DFT results

Formula & Symmetry & Case & Method & Result \\
\hline
monoclinic Ag$_2$NiV$_2$F$_{14}$ & C2/m & - & PBE+U & mean atomic volume 13.6 Å^3/atom \\
trigonal GaBP$_2$ & P3m1 & under biaxial strain of -0.8% in the (0001) plane & GLLB-SC & calculated E$_g$ 0.59 eV \\
monoclinic Pb$_2$WO$_5$ & C2/m & - & DFT-PBEsol & mean atomic volume 17.4 Å^3/atom \\
TaVS5 & I4mm & - & DFT (LDA) & D(E) averaged from about 0.2 eV below to about 0.2 eV above E$_F$ 0.574 states/eV per atom \\